Formula & Case & Theory & Remark & Hf 4f7/2 BE (vs. E_vac of the adsorbate-free surface, one-point calibration to experiment) [eV] \\
\hline
aminated monoclinic HfO2(001), with 3.8 bridging NH2 and 3.8 bridging OH per nm² & surface Hf atom (bonded to 5 O and N, and to O of the adsorbate; 1.2 Å below the adsorbate-free surface's top heavy atom; one of 2 alike) beside reacted acetylacetone (enol) (split into C5H7O2 (on Hf) and H (on N)), coverage 0.95 per nm² & HSE06 ΔSCF on r2SCAN+rVV10 geometries & its lab check passed, but had no case like this; the surface is metastable, as it has a lower form; its calibration, in a metal, may not carry over; other products may be lower; less sure for a transition metal in a compound & 20.68 \\